DFT results

According to DFT (r2SCAN), the (010) surface of LaY5Sb6 in C2/m (19.6 Å film) has a γ_surf of 1.16 J m⁻².
According to DFT (LDA), a N atom occupying a Se lattice site in B1 scandium monoselenide (sublattice concentration 1/16) (remark: doubtful: it includes the strain energy of another functional's geometry) has a substitutional energy of -0.52 eV.